Calculated properties

According to r2SCAN, an In atom (bonded to 5 O; 3.58 Å from the defect) at interstitial H (charge +1; as a hydroxyl; nearest metals In at 2.7 Å, Zn at 2.8 Å, In at 2.8 Å, In at 3.1 Å and In at 3.1 Å) in amorphous phase of InGaZnO4 (270 K/ps quench) (remark: such values missed their lab check, which had only other elements; a learned potential made the glass; includes a lasting rearrangement of the glass; the sign means little, as η is near 1) has a C_Q(¹¹⁵In) of 275 MHz and an asymmetry parameter of the nuclear quadrupole interaction of 0.98.
According to LAK on r2SCAN geometries, an In atom (bonded to 6 O at 2.14 to 2.30 Å) in amorphous In-Ga-Zn oxide (In:Ga:Zn = 5:1:6) (defect-free, quenched sample 2) (remark: such values missed their lab check, which had only other elements; a learned potential made the glass) has a C_Q(¹¹⁵In) of 93 MHz.
At the LAK on r2SCAN geometries level, an In atom (bonded to 4 O; to 5 O without the defect; 2.72 Å from the defect) at interstitial H (charge -1; as H on metal; nearest metals In at 1.9 Å, In at 1.9 Å, In at 2.7 Å, In at 2.7 Å and In at 3.4 Å) in In2O3 (amorphous) (remark: such values missed their lab check, which had only other elements; a learned potential made the glass; usually not the lowest form at this charge; includes a lasting rearrangement of the glass; the sign means little, as η is near 1) shows a C_Q(¹¹⁵In) of 276 MHz.
At the LAK on r2SCAN geometries level, an In atom (bonded to 6 O; 3.66 Å from the defect) at an O vacancy holding one H (charge +1; as H on metal; the missing O was bonded to 2 In and 1 Ga; nearest metals Ga at 1.8 Å, In at 2.6 Å, In at 2.6 Å, Ga at 2.9 Å and In at 3.6 Å) in indium gallium oxide (amorphous, 3 In per 1 Ga) (remark: such values missed their lab check, which had only other elements; a learned potential made the glass) shows a C_Q(¹¹⁵In) of -95 MHz.
According to LAK on r2SCAN geometries, an In atom (bonded to 5 O; 3.14 Å from the defect) at an O vacancy holding one H (charge +1; as H on metal; the missing O was bonded to 2 In and 1 Zn; nearest metals In at 2.0 Å, Zn at 2.1 Å, In at 2.2 Å, In at 3.1 Å and Zn at 3.7 Å) in indium zinc oxide (amorphous, 1 In per 1 Zn) (remark: such values missed their lab check, which had only other elements; a learned potential made the glass) has a C_Q(¹¹⁵In) of -234 MHz.
At the LAK on r2SCAN geometries level, an In atom (bonded to 5 O at 2.08 to 2.16 Å) in In-Ga-Zn oxide (amorphous, 10:1:1 metal atomic ratio) (no defects, quench #3) (remark: such values missed their lab check, which had only other elements; a learned potential made the glass) shows a C_Q(¹¹⁵In) of 185 MHz.
At the r2SCAN level, an In atom (bonded to 6 O; 3.62 Å from the defect) at an O vacancy holding two H (charge +2; as one H on metal and a hydroxyl; the missing O was bonded to 3 In and 1 Ga; nearest metals Ga at 1.7 Å, In at 2.3 Å, In at 2.6 Å, In at 2.9 Å and In at 3.3 Å) in In-Ga-Zn oxide (amorphous, 3:1:1 metal atomic ratio) (remark: such values missed their lab check, which had only other elements; a learned potential made the glass) shows a C_Q(¹¹⁵In) of -144 MHz and an asymmetry parameter of the nuclear quadrupole interaction of 0.35.
At the LAK on r2SCAN geometries level, an In atom (bonded to 6 O; to 5 O without the defect; 2.66 Å from the defect) at interstitial H (charge -1; as H on metal; nearest metals Ga at 1.7 Å, In at 2.0 Å, In at 2.7 Å, Ga at 3.0 Å and In at 3.6 Å) in indium gallium oxide (amorphous, 1 In per 1 Ga) (remark: such values missed their lab check, which had only other elements; a learned potential made the glass; usually not the lowest form at this charge) shows a C_Q(¹¹⁵In) of -178 MHz.
At the HSE06 on r2SCAN geometries level, an In atom (bonded to 6 O at 2.06 to 2.44 Å) in In-Ga-Zn oxide (amorphous, 4:2:3 metal atomic ratio) (no defects, quench #5) (remark: such values missed their lab check, which had only other elements; a learned potential made the glass; the sign means little, as η is near 1) shows a C_Q(¹¹⁵In) of -331 MHz.
At the LAK on r2SCAN geometries level, an In atom (bonded to 6 O at 2.08 to 2.35 Å) (the lower in coupling of 2 such) in indium gallium oxide (amorphous, 2 In per 1 Ga) (no defects, quench #2) (remark: such values missed their lab check, which had only other elements; a learned potential made the glass) shows a C_Q(¹¹⁵In) of 195 MHz.
According to LAK on r2SCAN geometries, an In atom (bonded to 5 O; 3.03 Å from the defect) at an O vacancy holding two H (charge +2; as one H on metal and a hydroxyl; the missing O was bonded to 4 In and 1 Zn; nearest metals Zn at 2.0 Å, In at 2.3 Å, In at 2.6 Å, In at 2.7 Å and In at 2.8 Å) in amorphous In-Zn oxide (In:Zn = 5:1) (remark: such values missed their lab check, which had only other elements; a learned potential made the glass) has a C_Q(¹¹⁵In) of 325 MHz.
According to LAK on r2SCAN geometries, an In atom (bonded to 5 O; 3.79 Å from the defect) at interstitial H (charge +1; as a hydroxyl; nearest metals Zn at 2.4 Å, In at 2.5 Å, Ga at 2.5 Å, Ga at 2.5 Å and Zn at 2.6 Å) in In-Ga-Zn oxide (amorphous, 2:1:2 metal atomic ratio) (remark: such values missed their lab check, which had only other elements; a learned potential made the glass) has a C_Q(¹¹⁵In) of 107 MHz.
According to r2SCAN, an In atom (bonded to 5 O at 2.01 to 2.22 Å) in In-Ga-Zn oxide (amorphous, 3:1:2 metal atomic ratio) (no defects, quench #2) (remark: such values missed their lab check, which had only other elements; a learned potential made the glass) has a C_Q(¹¹⁵In) of -262 MHz and an asymmetry parameter of the nuclear quadrupole interaction of 0.20.
At the HSE06 on r2SCAN geometries level, an In atom (bonded to 5 O at 2.03 to 2.47 Å) in In-Ga-Zn oxide (amorphous, 1:3:6 metal atomic ratio) (no defects, quench #1) (remark: such values missed their lab check, which had only other elements; a learned potential made the glass) shows a C_Q(¹¹⁵In) of 282 MHz.
According to LAK on r2SCAN geometries, an In atom (bonded to 6 O; 2.75 Å from the defect) at interstitial H (charge +1; as a hydroxyl; nearest metals In at 2.3 Å, In at 2.6 Å, In at 2.7 Å, In at 2.7 Å and Ga at 3.0 Å) in In-Ga-Zn oxide (amorphous, 2:2:1 metal atomic ratio) (remark: such values missed their lab check, which had only other elements; a learned potential made the glass; includes a lasting rearrangement of the glass; the sign means little, as η is near 1) has a C_Q(¹¹⁵In) of -135 MHz.
At the r2SCAN level, an In atom (bonded to 5 O; 3.02 Å from the defect) at interstitial H (charge -1; as H on metal; nearest metals In at 1.8 Å, In at 2.0 Å, Ga at 2.8 Å, In at 3.0 Å and In at 3.6 Å) in indium gallium oxide (amorphous, 1 In per 2 Ga) (remark: such values missed their lab check, which had only other elements; a learned potential made the glass; usually not the lowest form at this charge; includes a lasting rearrangement of the glass) shows a C_Q(¹¹⁵In) of 161 MHz and an asymmetry parameter of the nuclear quadrupole interaction of 0.63.
At the HSE06 on r2SCAN geometries level, an In atom (bonded to 6 O at 2.14 to 2.27 Å) in In-Ga-Zn oxide (amorphous, 5:1:3 metal atomic ratio) (no defects, quench #4) (remark: such values missed their lab check, which had only other elements; a learned potential made the glass) shows a C_Q(¹¹⁵In) of 67 MHz.
According to r2SCAN, an In atom (bonded to 6 O; 3.81 Å from the defect) at interstitial H (charge -1; as H on metal; nearest metals Zn at 1.7 Å, In at 2.0 Å, Zn at 3.0 Å, In at 3.0 Å and Zn at 3.5 Å) in In-Ga-Zn oxide (amorphous, 2:1:3 metal atomic ratio) (remark: such values missed their lab check, which had only other elements; a learned potential made the glass; usually not the lowest form at this charge) has a C_Q(¹¹⁵In) of 217 MHz and an asymmetry parameter of the nuclear quadrupole interaction of 0.13.
At the LAK on r2SCAN geometries level, an In atom (bonded to 5 O; to 6 O without the defect; 2.47 Å from the defect) at an O vacancy (charge +2; the missing O was bonded to 2 In and 2 Zn; nearest metals Zn at 2.2 Å, Zn at 2.4 Å, In at 2.5 Å, In at 2.7 Å and Ga at 2.9 Å) in amorphous In-Ga-Zn oxide (In:Ga:Zn = 2:1:1) (remark: such values missed their lab check, which had only other elements; a learned potential made the glass; includes a lasting rearrangement of the glass) shows a C_Q(¹¹⁵In) of 321 MHz.
According to LAK on r2SCAN geometries, an In atom (bonded to 6 O at 2.06 to 2.54 Å) in indium gallium oxide (amorphous, 1 In per 5 Ga) (no defects, quench #1) (remark: such values missed their lab check, which had only other elements; a learned potential made the glass) has a C_Q(¹¹⁵In) of -252 MHz.
According to HSE06 on r2SCAN geometries, an In atom (bonded to 6 O at 2.13 to 2.24 Å) in In-Ga-Zn oxide (amorphous, 4:1:1 metal atomic ratio) (no defects, quench #3) (remark: such values missed their lab check, which had only other elements; a learned potential made the glass; the sign means little, as η is near 1) has a C_Q(¹¹⁵In) of -69 MHz.
At the r2SCAN with semicore states level, an In atom (bonded to 5 O at 2.11 to 2.19 Å) in indium zinc oxide (amorphous, 1 In per 2 Zn) (no defects, quench #1) (remark: such values missed their lab check, which had only other elements; a learned potential made the glass) shows a C_Q(¹¹⁵In) of 242 MHz.
According to r2SCAN, an In atom (bonded to 5 O and 1 H; to 6 O without the defect; 2.28 Å from the defect) at an O vacancy holding two H (charge +2; as one H on metal and a hydroxyl; the missing O was bonded to 3 In and 1 Zn; nearest metals Zn at 1.9 Å, In at 2.0 Å, In at 2.3 Å, In at 2.9 Å and Zn at 3.7 Å) in amorphous In-Ga-Zn oxide (In:Ga:Zn = 1:1:2) (remark: such values missed their lab check, which had only other elements; a learned potential made the glass) has a C_Q(¹¹⁵In) of -278 MHz and an asymmetry parameter of the nuclear quadrupole interaction of 0.31.
At the r2SCAN with semicore states level, an In atom (bonded to 5 O at 2.03 to 2.27 Å) in In-Ga-Zn oxide (amorphous, 3:2:1 metal atomic ratio) (no defects, quench #2) (remark: such values missed their lab check, which had only other elements; a learned potential made the glass) shows a C_Q(¹¹⁵In) of 140 MHz.